Calculated properties

When a C atom (in CH3; bonded to 3 H, and to 3 Ru of the surface) of reacted AlHMe2 (split into CH4Al (on Ru) and CH3 (on Ru)) on bare Ru(0001) (coverage 0.99 per nm²) is calculated with RPBE ΔSCF on r2SCAN+rVV10 geometries (remark: its lab check passed, but had no case like this; other products may be lower), the binding energy of the C 1s photoemission line (zero at the Fermi level, calibrated using one measured line) is 284.16 eV.
We ran HSE06 ΔSCF on r2SCAN+rVV10 geometries on a C atom (in a molecule with no bond to the surface; bonded to 3 H and N; one of 6 alike) of intact adsorbed HfCp(NMe2)3 on amorphous SiO2 with 4.1 OH per nm² (coverage 0.69 per nm²) (remark: its lab check passed, but had no case like this; one small patch, and a learned potential made the glass; the surface is metastable, as it has a lower form; at best metastable, as a reacted form is lower) and found that its EB(C 1s) (adsorbate-free surface E_vac = 0, calibrated to one experimental line) is 290.92 eV.
We ran r2SCAN ΔSCF on r2SCAN+rVV10 geometries on a C atom (bonded to 3 H and Si; one of 3 alike) of intact adsorbed SiMe3Cl on hydroxylated monoclinic HfO2 (-111) facet with 2.3 terminal OH and 2.3 μ-OH groups per nm² (adsorbed at an areal density of 0.76/nm²) (remark: its lab check passed, but had no case like this; at best metastable, as a reacted form is lower) and found that its EB(C 1s) (adsorbate-free surface E_vac = 0, calibrated to one experimental line) is 289.53 eV.
We ran r2SCAN ΔSCF on r2SCAN+rVV10 geometries on a C atom (in C4H10Ga; bonded to 3 H and C; one of 2 alike) of reacted GaEt3 (split into C4H10FGa (with F from the slab, with no bond to the surface) and C2H5 (on Si)) on Si(100)-(2×1), with one F on each dimer atom (coverage 0.85 per nm²) (remark: its lab check passed, but had no case like this; other products may be lower) and found that its EB(C 1s) (adsorbate-free surface E_vac = 0, calibrated to one experimental line) is 290.54 eV.
We ran r2SCAN ΔSCF on r2SCAN+rVV10 geometries on a C atom (bonded to 3 H and S) of intact adsorbed MeSO3H on Al2O3 (amorphous, 7.2 surface OH per nm²) (adsorbed at an areal density of 0.90/nm²) (remark: its lab check passed, but had no case like this; one small patch, and a learned potential made the glass; the surface is metastable, as it has a lower form; at best metastable, as a reacted form is lower) and found that its EB(C 1s) (adsorbate-free surface E_vac = 0, calibrated to one experimental line) is 291.15 eV.
We ran RPBE ΔSCF on r2SCAN+rVV10 geometries on a C atom (in C10H9ClHf; bonded to H, 2 C and Hf; one of 7 alike) of reacted HfCp2Cl2 (split into C10H9ClHf (on Mo), H (on Mo) and Cl (on Mo)) on bare Mo(110) (coverage 0.89 per nm²) (remark: its lab check passed, but had no case like this; other products may be lower) and found that its binding energy of the C 1s photoemission line (zero at the Fermi level, calibrated using one measured line) is 284.97 eV.
We ran PBEsol ΔSCF on r2SCAN+rVV10 geometries on a C atom (in C4H10Ga; bonded to 2 H, C and Ga; one of 2 alike) of the adsorbed product of the step O-H* + GaEt3 → O-GaEt2* + C2H6 on hydroxylated wurtzite ZnO(0001), with 5.6 bridging OH per nm² (coverage 0.92 per nm²) (remark: its lab check passed, but had no case like this; the slab has an unscreened polarization field; the slab's own field lowers the top's lines by roughly 0.2 eV against the substrate's; the product may have lower forms) and found that its EB(C 1s) (adsorbate-free surface E_vac = 0, calibrated to one experimental line) is 287.16 eV.
When a C atom (bonded to H and 2 C, and to Rh of the surface; C-C 1.44 to 1.46 Å, C-surface Rh 2.20 Å) of intact adsorbed Ru(EtCp)2 on uncovered (111) face of rhodium (adsorbed at an areal density of 1.01/nm²) is calculated with r2SCAN ΔSCF on r2SCAN+rVV10 geometries (remark: its lab check passed, but had no case like this; partly dissociated, with a bond stretched by over 18%), the binding energy of the C 1s photoemission line (zero at the Fermi level, calibrated using one measured line) is 284.01 eV.
We ran r2SCAN ΔSCF on r2SCAN+rVV10 geometries on a C atom (in CH3; bonded to 3 H, and to Si of the surface) of reacted AlHMe2 (split into CH3Al (on Co and Si), H (on Co and Si) and CH3 (on Si)) on Si-terminated bare CoSi2(111) surface (outermost trilayer Si-Co-Si) (adsorbed at an areal density of 0.91/nm²) (remark: its lab check passed, but had no case like this; other products may be lower) and found that its binding energy of the C 1s photoemission line (zero at the Fermi level, calibrated using one measured line) is 283.21 eV.
We ran HSE06 ΔSCF on r2SCAN+rVV10 geometries on a C atom (bonded to 2 H, C and Zn) of intact adsorbed ZnEt2 on bare amorphous InGaZnO4 (coverage 0.86 per nm²) (remark: its lab check passed, but had no case like this; one small patch, and a learned potential made the glass; at best metastable, as a reacted form is lower) and found that its EB(C 1s) (adsorbate-free surface E_vac = 0, calibrated to one experimental line) is 289.31 eV.
When a C atom (bonded to 3 H and Si; one of 3 alike) of intact adsorbed SiMe3(NMe2) on hydroxylated m-ZrO2(-111) slab with 4.5 bridge-bonded OH per nm² of surface (adsorbed at an areal density of 0.75/nm²) is calculated with PBEsol ΔSCF on r2SCAN+rVV10 geometries (remark: its lab check passed, but had no case like this; a bond of the surface opens), the EB(C 1s) (adsorbate-free surface E_vac = 0, calibrated to one experimental line) is 289.20 eV.
When a C atom (bonded to 3 H and N; one of 4 alike) of intact adsorbed SiH2(NMe2)2 on bare RuAl(110) (coverage 1.00 per nm²) is calculated with RPBE ΔSCF on r2SCAN+rVV10 geometries (remark: its lab check passed, but had no case like this; at best metastable, as a reacted form is lower), the binding energy of the C 1s photoemission line (zero at the Fermi level, calibrated using one measured line) is 285.12 eV.
We ran RPBE ΔSCF on r2SCAN+rVV10 geometries on a C atom (bonded to 3 H and C) of intact adsorbed BuSH on Ir(111), with a quarter layer of O in fcc hollows (2×2) (coverage 0.98 per nm²) (remark: its lab check passed, but had no case like this) and found that its binding energy of the C 1s photoemission line (zero at the Fermi level, calibrated using one measured line) is 284.22 eV.
We ran PBEsol ΔSCF on r2SCAN+rVV10 geometries on a C atom (in C5H7O2; bonded to O and 2 C; one of 2 alike) of reacted acetylacetone (enol) (split into C5H7O2 (on Mg) and H (on O)) on bare MgO(100) (coverage 0.71 per nm²) (remark: other products may be lower; less sure, as electrons probably drifted into a level that the hole pulls down) and found that its EB(C 1s) (adsorbate-free surface E_vac = 0, calibrated to one experimental line) is 291.13 eV.
When a C atom (bonded to 3 H and N; one of 3 alike) of gaseous trimethylamine (NMe3) (free molecule) is calculated with r2SCAN ΔSCF on r2SCAN+rVV10 geometries, the binding energy Eb of the carbon 1s level with respect to the vacuum level on a scale anchored to one measured peak is 291.27 eV, the XPS chemical shift of C 1s vs. C bonded to 4 H in CH4(g) is 0.43 eV, the initial-state contribution to the C 1s core-level shift relative to C bonded to 4 H in gas-phase CH4 is 0.94 eV and the final-state effect on the C 1s core-electron binding energy shift from C bonded to 4 H in gaseous CH4 is -0.51 eV.
We ran RPBE ΔSCF on r2SCAN+rVV10 geometries on a C atom (bonded to 3 H and C) of intact adsorbed EtOH on bare cubic TaN(100), distorted (coverage 0.65 per nm²) (remark: its lab check passed, but had no case like this; the thin slab distorts; the surface is metastable, as it has a lower form; the slab is probably too thin, so it may be 0.4 eV off; the hole is probably overscreened in this small cell) and found that its binding energy of the C 1s photoemission line (zero at the Fermi level, calibrated using one measured line) is 286.35 eV.
When a C atom (bonded to 2 H and 2 C) of gaseous propionic acid (EtCOOH) (free molecule) is calculated with PBEsol ΔSCF on r2SCAN+rVV10 geometries, the binding energy Eb of the carbon 1s level with respect to the vacuum level on a scale anchored to one measured peak is 291.46 eV and the XPS chemical shift of C 1s vs. C bonded to 4 H in CH4(g) is 0.62 eV.
We ran RPBE ΔSCF on r2SCAN+rVV10 geometries on a C atom (in C3H5O; bonded to 2 H and 2 C) of reacted EtCOOH (split into C3H5O (on Ni and Si) and OH (on Si)) on clean NiSi(010) (Pnma setting, b the shortest axis) (adsorbed at an areal density of 0.89/nm²) (remark: its lab check passed, but had no case like this; the thin slab distorts; the surface is metastable, as it has a lower form; other products may be lower) and found that its binding energy of the C 1s photoemission line (zero at the Fermi level, calibrated using one measured line) is 284.40 eV.
When a C atom (bonded to 3 H and S; one of 2 alike) of gaseous dimethyl sulfide (Me2S) (free molecule) is calculated with r2SCAN ΔSCF on r2SCAN+rVV10 geometries, the binding energy Eb of the carbon 1s level with respect to the vacuum level on a scale anchored to one measured peak is 291.23 eV, the XPS chemical shift of C 1s vs. C bonded to 4 H in CH4(g) is 0.39 eV, the initial-state contribution to the C 1s core-level shift relative to C bonded to 4 H in gas-phase CH4 is 1.17 eV and the final-state effect on the C 1s core-electron binding energy shift from C bonded to 4 H in gaseous CH4 is -0.78 eV.
We ran RPBE ΔSCF on r2SCAN+rVV10 geometries on a C atom (in C4H10Ga; bonded to 2 H, C and Ga, and to Ti of the surface) of reacted GaEt3 (split into C4H10Ga (on Si and Ti) and C2H5 (on Si and Ti)) on clean (001) face of TiSi2 in the C54 structure (adsorbed at an areal density of 0.64/nm²) (remark: its lab check passed, but had no case like this; the thin slab distorts; the surface is metastable, as it has a lower form; other products may be lower) and found that its binding energy of the C 1s photoemission line (zero at the Fermi level, calibrated using one measured line) is 284.59 eV.
We ran RPBE ΔSCF on r2SCAN+rVV10 geometries on a C atom (in CO; bonded to O, and to 3 Cu of the surface) of the adsorbed product of the step Mo(CO)6 → Mo(CO)5* + CO* on uncovered (111) face of copper (adsorbed at an areal density of 1.14/nm²) (remark: its lab check passed, but had no case like this; the product may have lower forms) and found that its binding energy of the C 1s photoemission line (zero at the Fermi level, calibrated using one measured line) is 285.51 eV.
When a C atom (bonded to 2 C and S) of intact adsorbed PhSH on clean (100)-oriented TiN surface (adsorbed at an areal density of 0.86/nm²) is calculated with PBEsol ΔSCF on r2SCAN+rVV10 geometries (remark: its lab check passed, but had no case like this), the binding energy of the C 1s photoemission line (zero at the Fermi level, calibrated using one measured line) is 285.74 eV.